## NiAsO3 [P1]
r2SCAN+U results
maximum local magnetic moment: 1.71 Bohr magnetons
magnetization: 0.00 T
min(E_non-FM) − E_FM: -8 meV per magnetic atom

## Pd3La2Si [Pmm2]
r²SCAN results
crystallographic density D_x: 7.76 g/cc
energy relative to the most stable decomposition products: 40 meV per atom
cohesive energy: 5.03 eV atom⁻¹
density of states at the Fermi energy: 0.54 per eV per atom

## γ-MoBi2O6, wavelength: 1550
at 1550 nm, r2SCAN carried to HSE06's gap by Miller's rule results
maximum phase-matched effective nonlinear coefficient at 1550 nm: 3.83 pm/V
phase-matched second-harmonic figure of merit d_eff²/n³ at a fundamental wavelength of 1550 nm: 1.18 pm²/V²
orientationally averaged second-order non-linear coefficient d for a 1550 nm pump: 5.45 pm/V
max. d_SHG (all polarizations parallel, λ = 1550 nm): 6.72 pm/V

## In2Zn3Sr3 [Cmcm]
phonons alone in r2SCAN, at 300 K results
r2SCAN electron mean free path at 300 K, including any spin-orbit correction: 4.6 nm
phonon-limited electrical resistivity at 300 K: 59.66 μΩ·cm

## NiBa3O4 (0001) [R-3c]
r²SCAN results
surface formation energy: 0.6 J/m2

## Cu2Cd3P4O16 [P1]
phonons at Γ and the response to a field (r2SCAN+U) results
static dielectric constant used in AMSET: 8.5
effective polar optical phonon energy: 37 meV

## CdNa4O3 [Cc]
r²SCAN results
magnetization M: 0.0 μB per atom

## Cd3CaSe4 [I-42m]
r2SCAN+rVV10 results
modulus of rigidity: 10 GPa
E-modulus: 27 GPa

## Ni4Sr3As4 [C2/m]
GGA-PBEsol results
remark: relaxed again into space group Immm
phonon-limited resistivity along the most conductive direction at 300 K: 49.18 μΩ·cm
maximum-to-minimum directional resistivity ratio: 1.82
electron-phonon resistivity at 77 K in the Ziman approximation: 13.06 μΩ·cm
phonon-limited temperature coefficient of resistivity α (300 K): 0.350 % per K
Drude scattering time τ at 300 K: 7.5 fs
PBEsol plasma energy: 3.11 eV

## Sc6GeS5 [C2/m]
r²SCAN results
phonon-limited resistivity along the most conductive direction at 300 K: 23.87 μΩ·cm

## SnBeTl2Te4 [I-42m]
HSE06, with r2SCAN's spin-orbit correction results
calculated photodiode E_g: 0.77 eV

## Bi2NiNb4 [I4/mcm]
revTPSS results
volume: 19 Å³ per atom